Task: estimate the GGA-PBE result for a (112̄0)-oriented film of LaCuO₂ (about 8 Å thick, with Al for the outermost La).
Answer: calculated E_gap 2.11 eV

Q: What does HSE give for a (100)-oriented surface of alpha-cristobalite SiO₂ (P4₁2₁2) (7.6 Å film)?
A: The calculated E_gap is 7.58 eV.
In the lab, bulk SiO2 (amorphous, fused silica) shows a band gap of 9.0 eV (298 K).

Q: What does GGA-PBEsol give for ZrSiC2 (P3m1) (remark: doubtful: it includes the strain energy of another functional's geometry)?
A: The formation energy is -0.05 eV per atom.

Q: What does GGA-PBEsol give for the (100) surface of TiSiO4 (Cmmm) (9.4 Å film)?
A: The ionisation energy is 7.54 eV.